Formula  System  Theory  Remark  Result
adsorbate-free zinc-blende ZnS(110) surface  etch step (*Br)(*SH)2ZnBr → the surface without it + ZnBr2(g) (ZnBr2 leaving; once the site has reacted with 2 HBr), surface unit cell of 1.22 nm²  RPBE//r2SCAN+rVV10  not checked against measurements  ΔE_rxn (to separated products) 0.15 eV
splitting of surface-bound Si₃H₈ into surface-bound SiH₃SiHSiH₃ and one hydrogen adatom on the nickel/silicon-terminated (010) face of NiSi (b the shortest axis, c the longest)  -  optB88-vdW//rev-vdW-DF2  not checked against measurements; an adsorbate has partly split; the surface itself rearranges  ΔE of reaction with adsorbates at infinite separation -0.89 eV
splitting of CH₂CH* into CH₂* and CH* on the NiAl(100) surface with aluminum as the outermost layer  -  r2SCAN+rVV10//rev-vdW-DF2  not checked against measurements  ΔE of reaction with adsorbates at infinite separation -0.48 eV
HCOOH* → HCO* + OH* on Ru(0001) precovered with 5.9 Cl atoms/nm²  1.02 nm² surface supercell  optB88-vdW//rev-vdW-DF2  not checked against measurements  ΔE of reaction with adsorbates at infinite separation 0.11 eV
hydroxylated monoclinic HfO₂(-111) with 2.3×10¹⁴ cm⁻² terminal and 2.3×10¹⁴ cm⁻² bridging OH groups  reaction O-H* + NiCp2 → O-Ni(C5H5)* + CpH (first ligand exchange), surface cell area 1.31 nm²  r2SCAN+rVV10  not checked against measurements; a structure isn't fully relaxed  ΔE_rxn from the separated reactants to the separated products 0.09 eV; energy needed to release the adsorbed product into the gas phase 0.55 eV
silicon (110) passivated with hydrogen except at the sites involved  reaction GeCl3* + H* → GeCl2* + HCl(g) (elimination from an adsorbed fragment; the group's Cl leaves with the other site's H, and its Ge atom bonds to that site) at two bonded surface atoms (Ge-GeCl3 and Ge-H), 1.25 nm² surface cell  RPBE//r2SCAN+rVV10  not checked against measurements  reaction energy ΔE with the products at infinite separation 1.44 eV; energy change to the adsorbed products, before desorption 1.43 eV; energy change on desorption of the product molecule (adsorbed → gas) 0.01 eV
surface reaction CH₂CNCCH_ads → CHCN_ads + CH₂C_ads at the Co/Si-terminated (110) surface of CoSi₂  -  rev-vdW-DF2  not checked against measurements  ΔE of reaction with adsorbates at infinite separation 0.34 eV
reaction Ti(CH3)2(Cp)* → Ti(CH3)2* + (Cp)* on Si-terminated TiSi(210) (axes b < c < a)  -  rev-vdW-DF2  this method puts whole depositions too far uphill  ΔE of reaction with adsorbates at infinite separation 0.46 eV
reaction Al(N(CH3)2)(hfac)* → Al(hfac)* + N(CH3)2* on Al/Cu-terminated η2-CuAl(001) (axes b < c < a)  hfac: hexafluoroacetylacetonate  r2SCAN+rVV10//rev-vdW-DF2  this method puts whole depositions too far uphill  ΔE of reaction with adsorbates at infinite separation 1.01 eV
sp²-bonded a-BN  reaction B-N + H2S → B-SH + H-N of one molecule with one B-N bond, for one representative 1.42 Å B–N bond, attacked B coordinated by 3 N, leaving N by 3 B, at 102° and 115° to the breaking bond  r2SCAN+rVV10  this method missed its lab check on reaction energies; the glass is a bond-switching model; the attacked bond doesn't fully break  net reaction energy E_rxn (reference: molecule in vacuum and empty glass matrix, negative values favorable) 0.74 eV
decomposition of surface-bound SiHC(CH₃)(NCH₃)₂ to surface-bound SiC(CH₃)(NCH₃)₂ and hydrogen adatom on Co(0001)  -  r2SCAN+rVV10//rev-vdW-DF2  not checked against measurements; its magnetic state may differ from rev-vdW-DF2's  ΔE of reaction with adsorbates at infinite separation -0.92 eV
bond-breaking step H₂O* → OH* + hydrogen adatom on molybdenum (110) with a preadsorbed N(CH₃)₂ density of 4.5 nm⁻²  1.12 nm² surface supercell  RPBE//rev-vdW-DF2  not checked against measurements  ΔE of reaction with adsorbates at infinite separation -1.07 eV
α-cristobalite SiO₂(101) with a single-silanol density of 4.9 nm⁻²  reaction O-Al(NMe2)2* + H2O → O-Al(NMe2)(OH)* + HNMe2 (co-reactant's ligand exchange; following O-H* + Al(NMe2)3 → O-Al(NMe2)2* + HNMe2; the grafted Al is bonded to one O and one OH of the surface), 1.63 nm² surface cell  RPBE//r2SCAN+rVV10  not checked against measurements  overall reaction energy at the most favourable site found (isolated reactants → isolated products) -0.85 eV; E(adsorbed products before desorption) − E(separated reactants) -1.61 eV
the reaction Al(C2H5)Cl2* → AlCl2* + C2H5* on Al/Ru-terminated RuAl(110)  -  r2SCAN+rVV10//rev-vdW-DF2  this method puts whole depositions too far uphill; the slab's lower magnetic state isn't used  ΔE of reaction with adsorbates at infinite separation -0.04 eV
I loss from SiClI₃* to give SiClI₂* and I* on the Si-terminated (210) facet of HfSi (axis convention b < c < a)  -  rev-vdW-DF2  not checked against measurements; an adsorbate has partly split; a pose with a barely broken bond is lower  ΔE of reaction with adsorbates at infinite separation -0.59 eV
InGaZnO₄ (amorphous)  reaction In-O + H2S → In-SH + H-O of one molecule with one In-O bond, a single bond of length 2.09 Å selected for low TS energy, target In bound to 5 O, departing O bound to 1 Zn plus 2 In at 93° and 132° from the bond  r2SCAN+rVV10  this method missed its lab check on reaction energies; a learned potential made the glass; other bonds change too; the search is unsure in glasses with a metal; the molecule falls apart with next to no barrier; includes a lasting rearrangement of the glass  net reaction energy E_rxn (reference: molecule in vacuum and empty glass matrix, negative values favorable) -0.08 eV
the reaction CCHC* → CHC* + C* on Rh(111) precovered with 4.0 C per nm²  1.01 nm² cell  rev-vdW-DF2  not checked against measurements; the layer rearranges into a higher form than its reference, and a lower one may exist  ΔE of reaction with adsorbates at infinite separation 0.57 eV
α-AlF₃(01-12) at the pentacoordinated surface site  ligand transfer F* + Al(C2H5)3 → C2H5* + AlF(C2H5)2, which hands C2H5 to a top Al atom (originally bonded to 5 F), surface unit cell of 1.92 nm²  RPBE//r2SCAN+rVV10  not checked against measurements; the product has a lower form  energy of the separated products relative to the most strongly bound state found 1.94 eV
dissociation of TaNI₃* into TaNI₂* and I* on N-terminated ε-TaN(10-11)  -  RPBE//rev-vdW-DF2  this method puts whole depositions too far uphill  ΔE of reaction with adsorbates at infinite separation -0.55 eV
fluorinated m-ZrO₂(-111) with 18.0 F/nm²  ligand transfer F* + AlH(CH3)2 → H* + AlF(CH3)2, which hands H to a top Zr atom (originally bonded to 5 F and 3 O), surface unit cell of 1.33 nm²  ωB97M-V//r2SCAN+rVV10  not checked against measurements; the product has a lower form; the starting site has a lower form; the surface is metastable, as it has a lower form  ΔE_rxn (separated reactants → separated products) 0.80 eV; energy of the desorbed gaseous product relative to its adsorbed state 1.93 eV
reaction HfH(NH2)CpCl* → Hf(NH2)CpCl* + H* on Hf/N-terminated HfN(100)  -  rev-vdW-DF2  this method puts whole depositions too far uphill  ΔE of reaction with adsorbates at infinite separation 0.77 eV
bare InP(110)  etch step (*F)(*P)(*PF)2InF2 → the surface without it + InF3(g) (InF3 leaving; once the site has reacted with 3 F2), 1.47 nm² cell  r2SCAN+rVV10  not checked against measurements; it's only for a move to another site; other bonds change too  reaction energy with the products still adsorbed 0.51 eV
BOC(CH₃)(CHC(CH₃)(O))(a) fragmentation to acac(a) + B(a) on (111)-oriented platinum  acac: acetylacetonate  rev-vdW-DF2  not checked against measurements  ΔE of reaction with adsorbates at infinite separation 1.41 eV
otherwise H-terminated Si(001)-(2×1)  reaction SnH3* + H* → SnH2* + H2(g) (elimination from an adsorbed fragment; the group's H leaves with the other site's H) at the two atoms of one dimer (Si-SnH3 and Si-H), 2.36 nm² surface cell  rev-vdW-DF2//r2SCAN+rVV10  not checked against measurements; a state may be no true minimum; the path's product lies well above the lowest  energy change to the adsorbed products, before desorption 1.91 eV; energy change on desorption of the product molecule (adsorbed → gas) 0.05 eV